First-principles data

CCSD(T) with a fixed core hole on r2SCAN+rVV10 geometries gives an O atom (bonded to H and C) of gaseous methanol (MeOH) (isolated molecule) an O 1s XPS peak shift in binding energy, referenced to O with 2 bonded H neighbours in H<sub>2</sub>O vapour of -0.77 eV.